DFT results

- ordered Sc2Te0.5Se0.5 (P21/m): r2SCAN N_3d(E_F) of Sc in states/(eV·Sc atom) 0.82, N_5s(E_F) of Te in states/(eV·Te atom) 0.006, N_5p(E_F) of Te in states/(eV·Te atom) 0.048, N_4p(E_F) of Se in states/(eV·Se atom) 0.041
- Co2PtSe6 (C2/m): r2SCAN+rVV10 ω_p 2.56 eV, root-mean-square Fermi velocity 3.15 ×10⁵ m/s, ρ·λ 26.1 ×10⁻¹⁶ Ω m², minimum plasma frequency 1.39 eV, largest principal value of ω_p 3.54 eV, ρ_0λ along the best axis 14.2 ×10⁻¹⁶ Ω m²
- Ba2UO2N2 (I4/mmm): r2SCAN m_h (∥ ab) 0.33 m_0
- MnPd7As2 (I4/mmm): r2SCAN bulk modulus K 155 GPa
- RuPdGa2 (P4/mmm): r2SCAN C11 288 GPa, C12 155 GPa, C13 132 GPa, C33 290 GPa, C44 67.7 GPa, C66 91.4 GPa
- Pt12ZnSn3 (P4/mmm): r2SCAN (remark: metallic, and in good metals electrons carry most of the heat) Pugh's ductility index (B/G) 3.04, longitudinal sound velocity 4.24 km s⁻¹, shear wave velocity 2.02 km s⁻¹, average sound velocity 2.28 km s⁻¹, θ_Debye 270 K, minimum lattice thermal conductivity 0.73 W/m-K
- Ca2YAu2 (P4/mbm): r2SCAN 4d-projected electron count per Y site in the occupied bands 2.3, occupied Y 4d band center relative to the Fermi level -1.67 eV, 5d-projected electron count per Au site in the occupied bands 9.7, occupied Au 5d band center relative to the Fermi level -4.93 eV
- YPt6Cu (P4/mmm): r2SCAN heat of formation -0.6 eV/atom
- Nb14RhPt (Cmmm): r2SCAN unscreened Drude ħω_p 5.36 eV, minimum unscreened plasma energy over polarizations 4.67 eV, lowest-energy plasmon 11.30 eV, Q_LSP (−ε′/ε″) at 633 nm 0.44, total solar absorptance of an opaque surface 30 %, T_vis of a 10 nm film 18 %
- C16H8Br2N2 (Cc): r2SCAN+rVV10 m*_DOS (electrons) 17 m_0, effective conduction band density of states (300 K) 1.7e+21 per cm³, energy offset of the second conduction band from the first 0.00 eV, hole mass 8.3 m_0, valence band DOS mass 8.2 m_0, N_V (300 K) 5.8e+20 per cm³
- Co2Nb9S6 (P-62m): r2SCAN bulk modulus K 122 GPa
- Ti2V4C3P3 (C2/c): r2SCAN 3p-projected electron count per P site in the occupied bands 3.7, occupied P 3p band center relative to the Fermi level -4.07 eV